Computed values

1. InGaZnO4 (amorphous, low density, 5.24 g/cm³), In atom (neighbours O at 2.07, 2.11, 2.16, 2.16 and 2.21 Å; nearest metal Ga at 2.99 Å; 7.29 Å from the defect) at an O vacancy holding one H (charge 0; as H on metal; the missing O was bonded to 1 In, 1 Ga and 1 Zn; nearest metals Ga at 1.7 Å, Zn at 1.9 Å, Zn at 2.9 Å, In at 3.1 Å and In at 3.6 Å): r²SCAN (remark: a learned potential made the glass; it may ionize in a larger cell) local s spin magnetization inside the PAW sphere 0.005 electrons, p spin population ρp inside the atom's PAW sphere 0.001 electrons, spin-up minus spin-down d occupation in the atom's PAW sphere 0.000 electrons